Computed values

We ran PET-OMat-S (machine-learned potential) on tetragonal Cd4Pt in I4/m, #87 and found that its C44 is 29.49 GPa, its maximum zone-centre vibrational frequency of the computational cell is 139.8 cm-1, its Poisson's ratio (Voigt–Reuss–Hill average) is 0.387, its isotropic aggregate VP is 3.100 km s⁻¹, its polycrystalline transverse sound velocity is 1.331 km s⁻¹ and its θD from the mean sound velocity is 165.7 K.

When tetragonal PS2Sc4Si in I-4m2, #119 is calculated with MACE-MPA-0 (machine-learned potential), the C44 is 45.07 GPa, the Poisson's ratio (Voigt–Reuss–Hill average) is 0.210, the isotropic aggregate VP is 7.123 km s⁻¹, the polycrystalline transverse sound velocity is 4.315 km s⁻¹ and the θD from the mean sound velocity is 535.8 K.

When BaScAs in P4/nmm is calculated with PET-MAD-S 1.6 (machine-learned potential), the C44 is 2.99 GPa, the Poisson's ratio (Voigt–Reuss–Hill average) is 0.321, the isotropic aggregate VP is 2.987 km s⁻¹, the polycrystalline transverse sound velocity is 1.532 km s⁻¹ and the θD from the mean sound velocity is 159.5 K.

We ran PET-OMat-S (machine-learned potential) on tetragonal ClEuH in P4/nmm, #129 and found that its C44 is 27.20 GPa, its Poisson's ratio (Voigt–Reuss–Hill average) is 0.229, its isotropic aggregate VP is 3.590 km s⁻¹, its polycrystalline transverse sound velocity is 2.130 km s⁻¹ and its θD from the mean sound velocity is 264.0 K.

We ran DFT-PBEsol on tetragonal InO4V in I41/a, #88 and found that its C44 is 30.25 GPa, its Poisson's ratio (Voigt–Reuss–Hill average) is 0.390, its isotropic aggregate VP is 6.037 km s⁻¹, its polycrystalline transverse sound velocity is 2.567 km s⁻¹ and its θD from the mean sound velocity is 389.4 K.

We ran DFT-HSE06 on tetragonal CsSe2Tl in I4/mcm, #140 and found that its C44 is 6.78 GPa, its Poisson's ratio (Voigt–Reuss–Hill average) is 0.272, its isotropic aggregate VP is 2.254 km s⁻¹, its polycrystalline transverse sound velocity is 1.262 km s⁻¹ and its θD from the mean sound velocity is 127.5 K.

We ran DFT-r2SCAN on MnCo3Ga4 in P4/mmm (remark: doubtful) and found that its C44 is 105.2 GPa, its Poisson's ratio (Voigt–Reuss–Hill average) is 0.304, its isotropic aggregate VP is 5.174 km s⁻¹, its polycrystalline transverse sound velocity is 2.745 km s⁻¹ and its θD from the mean sound velocity is 396.9 K.

We ran MACE-MPA-0+D3(BJ) (machine-learned potential) on Mg2Zn2SSeTe2 in P-4 and found that its C44 is 25.78 GPa, its maximum zone-centre vibrational frequency of the computational cell is 346.3 cm-1, its Poisson's ratio (Voigt–Reuss–Hill average) is 0.338, its isotropic aggregate VP is 4.190 km s⁻¹, its polycrystalline transverse sound velocity is 2.073 km s⁻¹ and its θD from the mean sound velocity is 232.7 K.

We ran PET-OMAD-S (machine-learned potential) on rhombohedral Al4PtRu in R-3m, #166 and found that its C44 is 49.33 GPa, its Poisson's ratio (Voigt–Reuss–Hill average) is 0.330, its isotropic aggregate VP is 5.292 km s⁻¹, its polycrystalline transverse sound velocity is 2.665 km s⁻¹ and its θD from the mean sound velocity is 347.4 K.

We ran PET-OMAD-S+D3(BJ) (machine-learned potential) on trigonal S6Sn2Zr in P-31m, #162 and found that its C44 is 15.33 GPa and its Poisson's ratio (Voigt–Reuss–Hill average) is 0.256.

When Ti5In2Sb in I4/mmm is calculated with PET-OMAD-S (machine-learned potential), the C44 is 76.66 GPa, the Poisson's ratio (Voigt–Reuss–Hill average) is 0.312, the isotropic aggregate VP is 4.891 km s⁻¹, the polycrystalline transverse sound velocity is 2.555 km s⁻¹ and the θD from the mean sound velocity is 325.8 K.

We ran PET-OMat-S (machine-learned potential) on trigonal Co5Fe3 in P3m1, #156 and found that its C44 is 70.97 GPa, its Poisson's ratio (Voigt–Reuss–Hill average) is 0.184, its isotropic aggregate VP is 4.923 km s⁻¹, its polycrystalline transverse sound velocity is 3.065 km s⁻¹ and its θD from the mean sound velocity is 456.2 K.

When rhombohedral BiCsSSe in R3m, #160 is calculated with DFT-PBEsol, the C44 is 24.29 GPa, the Poisson's ratio (Voigt–Reuss–Hill average) is 0.268, the isotropic aggregate VP is 3.296 km s⁻¹, the polycrystalline transverse sound velocity is 1.854 km s⁻¹ and the θD from the mean sound velocity is 194.9 K.

We ran PET-OMat-S (machine-learned potential) on Ba2AgCu in R3m and found that its C44 is 3.69 GPa, its Poisson's ratio (Voigt–Reuss–Hill average) is 0.222, its isotropic aggregate VP is 2.035 km s⁻¹, its polycrystalline transverse sound velocity is 1.216 km s⁻¹ and its θD from the mean sound velocity is 116.6 K.

When tetragonal FeScSi in P4/nmm, #129 is calculated with PET-OMat-S (machine-learned potential), the C44 is 43.07 GPa, the Poisson's ratio (Voigt–Reuss–Hill average) is 0.283, the isotropic aggregate VP is 6.317 km s⁻¹, the polycrystalline transverse sound velocity is 3.475 km s⁻¹ and the θD from the mean sound velocity is 461.0 K.

When tetragonal AsGaIn2Sb2 in I-4m2, #119 is calculated with DFT-PBEsol, the C44 is 32.35 GPa, the Poisson's ratio (Voigt–Reuss–Hill average) is 0.284, the Vickers hardness predicted by an empirical model is 3.756 GPa, the isotropic aggregate VP is 3.828 km s⁻¹, the polycrystalline transverse sound velocity is 2.103 km s⁻¹ and the θD from the mean sound velocity is 223.6 K.

We ran PET-OMat-S (machine-learned potential) on tetragonal Cu2TaTi3 in P4/mmm, #123 and found that its C44 is 74.38 GPa, its Poisson's ratio (Voigt–Reuss–Hill average) is 0.349, its isotropic aggregate VP is 4.880 km s⁻¹, its polycrystalline transverse sound velocity is 2.348 km s⁻¹ and its θD from the mean sound velocity is 314.2 K.

We ran PET-OMat-S (machine-learned potential) on tetragonal Co2Fe2Pd in I4/mmm, #139 and found that its C44 is 110.1 GPa, its Poisson's ratio (Voigt–Reuss–Hill average) is 0.333, its isotropic aggregate VP is 5.269 km s⁻¹, its polycrystalline transverse sound velocity is 2.639 km s⁻¹ and its θD from the mean sound velocity is 382.7 K.

When tetragonal Ga2PdSc3 in P4/mmm, #123 is calculated with SevenNet-l3i5 (machine-learned potential), the C44 is 19.43 GPa, the Poisson's ratio (Voigt–Reuss–Hill average) is 0.426, the isotropic aggregate VP is 4.138 km s⁻¹, the polycrystalline transverse sound velocity is 1.488 km s⁻¹ and the θD from the mean sound velocity is 189.3 K.

We ran PET-MAD-S 1.6 (machine-learned potential) on tetragonal MgPt4Sc5 in P4/mmm, #123 and found that its C44 is 54.14 GPa, its Poisson's ratio (Voigt–Reuss–Hill average) is 0.334, its isotropic aggregate VP is 3.855 km s⁻¹, its polycrystalline transverse sound velocity is 1.923 km s⁻¹ and its θD from the mean sound velocity is 242.3 K.

When rhombohedral La2S3 in R-3c, #167 is calculated with DFT-PBEsol, the C44 is 17.65 GPa, the Poisson's ratio (Voigt–Reuss–Hill average) is 0.366, the isotropic aggregate VP is 4.301 km s⁻¹, the polycrystalline transverse sound velocity is 1.976 km s⁻¹ and the θD from the mean sound velocity is 217.0 K. Experimentally, La2S3 (γ, Th3P4-defect structure, I-43d) has a Debye temperature of 285 K.

We ran PET-OMat-S (machine-learned potential) on tetragonal Al5Cu2NiRu6 in P4mm, #99 and found that its C44 is 124.3 GPa and its Poisson's ratio (Voigt–Reuss–Hill average) is 0.307.

We ran PET-MAD-S 1.6 (machine-learned potential) on trigonal Ca2RaSb2 in P-3m1, #164 and found that its C44 is 20.99 GPa, its Poisson's ratio (Voigt–Reuss–Hill average) is 0.277, its isotropic aggregate VP is 3.498 km s⁻¹, its polycrystalline transverse sound velocity is 1.941 km s⁻¹ and its θD from the mean sound velocity is 187.0 K.

When tetragonal AlMnSi in P4/nmm, #129 is calculated with DFT-r2SCAN (remark: doubtful), the C44 is 72.73 GPa, the Poisson's ratio (Voigt–Reuss–Hill average) is 0.246, the isotropic aggregate VP is 7.467 km s⁻¹, the polycrystalline transverse sound velocity is 4.334 km s⁻¹ and the θD from the mean sound velocity is 595.3 K.

We ran EAM (force field) on tetragonal Cu5Pd4 in I4/mmm, #139 and found that its C44 is 64.07 GPa, its Poisson's ratio (Voigt–Reuss–Hill average) is 0.384, its isotropic aggregate VP is 4.339 km s⁻¹, its polycrystalline transverse sound velocity is 1.880 km s⁻¹ and its θD from the mean sound velocity is 266.8 K.

When tetragonal MgPd2Sc3 in P4/mmm, #123 is calculated with MACE-MPA-0 (machine-learned potential), the C44 is 34.67 GPa, the Poisson's ratio (Voigt–Reuss–Hill average) is 0.323, the isotropic aggregate VP is 4.372 km s⁻¹, the polycrystalline transverse sound velocity is 2.236 km s⁻¹ and the θD from the mean sound velocity is 276.2 K.

We ran PET-OMat-S (machine-learned potential) on hexagonal IrPTi in P-62m, #189 and found that its C44 is 57.53 GPa, its Poisson's ratio (Voigt–Reuss–Hill average) is 0.330, its isotropic aggregate VP is 5.535 km s⁻¹, its polycrystalline transverse sound velocity is 2.787 km s⁻¹ and its θD from the mean sound velocity is 384.7 K.

We ran EAM (force field) on tetragonal AlCo3Pt2 in P4/mmm, #123 and found that its C44 is 80.68 GPa, its Poisson's ratio (Voigt–Reuss–Hill average) is 0.347, its isotropic aggregate VP is 4.442 km s⁻¹, its polycrystalline transverse sound velocity is 2.148 km s⁻¹ and its θD from the mean sound velocity is 304.6 K.

When CrNi5 in P4/mmm is calculated with MEAM (force field), the C44 is 117.3 GPa, the Poisson's ratio (Voigt–Reuss–Hill average) is 0.307, the isotropic aggregate VP is 5.847 km s⁻¹, the polycrystalline transverse sound velocity is 3.087 km s⁻¹ and the θD from the mean sound velocity is 460.7 K.

When hexagonal Al3NiPd2Zr3 in P-62m, #189 is calculated with MACE-MPA-0 (machine-learned potential) (remark: doubtful: it relaxed to a cell whose proportions differ from the given one's by over 8%), the C44 is 65.24 GPa, the maximum zone-centre vibrational frequency of the computational cell is 295.6 cm-1, the Poisson's ratio (Voigt–Reuss–Hill average) is 0.363, the isotropic aggregate VP is 5.128 km s⁻¹, the polycrystalline transverse sound velocity is 2.381 km s⁻¹ and the θD from the mean sound velocity is 308.8 K.

We ran PET-OMat-S (machine-learned potential) on tetragonal SrTe3 in P-421m, #113 and found that its C44 is 17.46 GPa, its Poisson's ratio (Voigt–Reuss–Hill average) is 0.295, its isotropic aggregate VP is 3.053 km s⁻¹, its polycrystalline transverse sound velocity is 1.645 km s⁻¹ and its θD from the mean sound velocity is 170.0 K.

When hexagonal BiK2Rb in P-6m2, #187 is calculated with PET-MAD-S 1.6 (machine-learned potential), the C44 is 5.82 GPa, the Poisson's ratio (Voigt–Reuss–Hill average) is 0.242, the isotropic aggregate VP is 2.486 km s⁻¹, the polycrystalline transverse sound velocity is 1.451 km s⁻¹ and the θD from the mean sound velocity is 132.5 K.